compound  space group  system  method  result
potassium difluorophosphate (KPO2F2)  Pnma, no. 62  neutral vacancy on the P sublattice, 24 atoms per supercell  r2SCAN+D3(BJ)  theoretical gap between filled and empty levels 1.929 eV
eta2-AlCu  C2/m  Hg substituting for Al (next to 3 Al and 8 Cu), 10% Hg  BLYP  density of states within about 0.4 eV of the Fermi level 0.227 states/eV per atom